single gas-phase pair of neutral Be and Ru atoms, lowest-energy electronic solution found, vs. two non-interacting atoms by scalar-relativistic r²SCAN (remark: not checked against measurements) => two-body interaction energy at 0.9 Å separation 46.40 eV, two-body interaction energy at 1 Å separation 27.92 eV, two-body interaction energy at 1.1 Å separation 16.68 eV, two-body interaction energy at 1.2 Å separation 9.776 eV, two-body interaction energy at 1.3 Å separation 5.555 eV, two-body interaction energy at 1.4 Å separation 2.408 eV
an isolated pair of neutral He and Cl atoms, lowest electronic state found, relative to the separate atoms by scalar-relativistic ωB97M-V (remark: not checked against measurements) => two-body interaction energy at 0.05 Å separation 7009.2 eV, two-body interaction energy at 0.07 Å separation 4488.5 eV, two-body interaction energy at 0.1 Å separation 2683.2 eV, two-body interaction energy at 0.125 Å separation 1893.0 eV, two-body interaction energy at 0.15 Å separation 1403.0 eV, two-body interaction energy at 0.2 Å separation 858.4 eV
an isolated pair of neutral Fe and Rb atoms, lowest electronic state found, relative to the separate atoms by scalar-relativistic LDA (remark: not checked against measurements) => two-body interaction energy at 0.25 Å separation 9872.7 eV, two-body interaction energy at 0.3 Å separation 6536.5 eV, two-body interaction energy at 0.35 Å separation 4353.2 eV, two-body interaction energy at 0.4 Å separation 2985.4 eV, two-body interaction energy at 0.45 Å separation 2130.8 eV, two-body interaction energy at 0.5 Å separation 1563.2 eV
single gas-phase pair of neutral Cu and In atoms, lowest-energy electronic solution found, vs. two non-interacting atoms by scalar-relativistic LDA (remark: not checked against measurements) => two-body interaction energy at 2.2 Å separation -2.641 eV
single gas-phase pair of neutral Sb and Bi atoms, lowest-energy electronic solution found, vs. two non-interacting atoms by scalar-relativistic Hartree-Fock (remark: not checked against measurements) => two-body interaction energy at 0.9 Å separation 604.5 eV, two-body interaction energy at 1 Å separation 385.4 eV, two-body interaction energy at 1.1 Å separation 247.5 eV
single gas-phase pair of neutral Ni and Ta atoms, lowest-energy electronic solution found, vs. two non-interacting atoms by scalar-relativistic MP2 (remark: not checked against measurements; less sure, as one determinant describes the pair poorly) => two-body interaction energy at 0.8 Å separation 388.8 eV, two-body interaction energy at 0.9 Å separation 222.0 eV
single gas-phase pair of neutral Zn and I atoms, lowest-energy electronic solution found, vs. two non-interacting atoms by scalar-relativistic MP2 (remark: not checked against measurements) => two-body interaction energy at 0.7 Å separation 754.4 eV, two-body interaction energy at 0.8 Å separation 457.9 eV, two-body interaction energy at 0.9 Å separation 277.5 eV, two-body interaction energy at 1 Å separation 170.0 eV, two-body interaction energy at 1.1 Å separation 106.3 eV, two-body interaction energy at 1.2 Å separation 67.78 eV
an isolated pair of neutral P and Sr atoms, lowest electronic state found, relative to the separate atoms by scalar-relativistic r²SCAN (remark: not checked against measurements) => two-body interaction energy at 1.8 Å separation 3.758 eV, two-body interaction energy at 2 Å separation 0.640 eV, two-body interaction energy at 2.2 Å separation -0.779 eV, two-body interaction energy at 2.4 Å separation -1.350 eV
single gas-phase pair of neutral Mn and Sr atoms, lowest-energy electronic solution found, vs. two non-interacting atoms by scalar-relativistic PBE0 (remark: not checked against measurements) => two-body interaction energy at 1.2 Å separation 45.50 eV, two-body interaction energy at 1.3 Å separation 29.48 eV, two-body interaction energy at 1.4 Å separation 19.39 eV, two-body interaction energy at 1.5 Å separation 12.99 eV, two-body interaction energy at 1.6 Å separation 8.695 eV, two-body interaction energy at 1.8 Å separation 4.389 eV
single gas-phase pair of neutral Si and Kr atoms, lowest-energy electronic solution found, vs. two non-interacting atoms by scalar-relativistic Hartree-Fock (remark: not checked against measurements) => two-body interaction energy at 1.1 Å separation 75.85 eV, two-body interaction energy at 1.2 Å separation 52.51 eV, two-body interaction energy at 1.3 Å separation 36.11 eV, two-body interaction energy at 1.4 Å separation 24.79 eV, two-body interaction energy at 1.5 Å separation 17.06 eV, two-body interaction energy at 1.6 Å separation 11.80 eV
single gas-phase pair of neutral Br and Lu atoms, lowest-energy electronic solution found, vs. two non-interacting atoms by scalar-relativistic PBE0 (remark: not checked against measurements) => two-body interaction energy at 1.4 Å separation 36.55 eV, two-body interaction energy at 1.5 Å separation 23.14 eV, two-body interaction energy at 1.6 Å separation 13.96 eV, two-body interaction energy at 1.8 Å separation 3.198 eV, two-body interaction energy at 2 Å separation -1.900 eV, two-body interaction energy at 2.2 Å separation -4.137 eV
single gas-phase pair of neutral Li and Y atoms, lowest-energy electronic solution found, vs. two non-interacting atoms by scalar-relativistic LDA (remark: not checked against measurements) => two-body interaction energy at 2.4 Å separation -0.578 eV
single gas-phase pair of neutral He and Mg atoms, lowest-energy electronic solution found, vs. two non-interacting atoms by scalar-relativistic r²SCAN (remark: not checked against measurements) => two-body interaction energy at 0.25 Å separation 395.3 eV, two-body interaction energy at 0.3 Å separation 273.1 eV, two-body interaction energy at 0.35 Å separation 200.1 eV, two-body interaction energy at 0.4 Å separation 153.8 eV, two-body interaction energy at 0.45 Å separation 122.3 eV, two-body interaction energy at 0.5 Å separation 98.36 eV
single gas-phase pair of neutral Y and Ta atoms, lowest-energy electronic solution found, vs. two non-interacting atoms by scalar-relativistic MP2 (remark: not checked against measurements; lacks spin-orbit coupling, which matters here; far from CCSD(T), as second order isn't enough) => two-body interaction energy at 1.5 Å separation 19.80 eV, two-body interaction energy at 1.6 Å separation 10.92 eV, two-body interaction energy at 1.8 Å separation 1.992 eV
single gas-phase pair of neutral V and Ni atoms, lowest-energy electronic solution found, vs. two non-interacting atoms by scalar-relativistic r²SCAN (remark: not checked against measurements; r2SCAN's free V atom has a configuration that isn't the lowest in CCSD(T)) => two-body interaction energy at 0.8 Å separation 175.7 eV, two-body interaction energy at 0.9 Å separation 103.8 eV, two-body interaction energy at 1 Å separation 60.79 eV, two-body interaction energy at 1.1 Å separation 34.79 eV, two-body interaction energy at 1.2 Å separation 19.36 eV, two-body interaction energy at 1.3 Å separation 10.33 eV
an isolated pair of neutral Ti and Hg atoms, lowest electronic state found, relative to the separate atoms by scalar-relativistic LDA (remark: not checked against measurements) => two-body interaction energy at 2.2 Å separation 0.122 eV, two-body interaction energy at 2.4 Å separation -0.572 eV, two-body interaction energy at 2.6 Å separation -0.783 eV